First-principles data

Compound; System; Theory; Remark; Result
C diffusion along the Σ11 [1-10] symmetric tilt boundary with a (113) boundary plane in fcc Rh; -; PBEsol; the same calculation in r2SCAN missed its lab check; "C interstitial migration barrier along [1-10] 1.47 eV; C interstitial migration barrier along [33-2] 1.60 eV"
carbon diffusion in bulk body-centered cubic tungsten; -; r²SCAN; this method missed its lab check; migration barrier of the interstitial C 1.61 eV
C diffusion along the Σ3(111)[1-10] symmetric tilt GB in bcc Nb; -; PBEsol; "the same calculation in r2SCAN missed its lab check; a lower structure of the clean boundary exists"; "C interstitial migration barrier along [1-10] 1.28 eV; C interstitial migration barrier along [11-2] 1.33 eV"
C diffusion in bulk bcc Mo; -; RPBE; the same calculation in r2SCAN missed its lab check; migration barrier of the interstitial C 1.24 eV
C diffusion along the coincidence interface of Rh(111) with Si-terminated 3C-SiC(111); matched at 4:3 surface cells, rotated by 30°, SiC strained by 0.7% and 0.7%; r²SCAN; "this method missed its lab check; an idealized interface"; "C interstitial migration barrier along [-101] 1.38 eV; C interstitial migration barrier along [1-21] 1.38 eV"
C atom migration along the coincidence-matched Rh(111)/TiN(111) heterointerface with Ti-terminated TiN; matched at 16:13 surface cells, rotated by 13.9°, TiN strained by -0.4% and -0.4%; r²SCAN; "this method missed its lab check; an idealized interface"; "C interstitial migration barrier along [-101] 2.15 eV; C interstitial migration barrier along [1-21] 2.15 eV"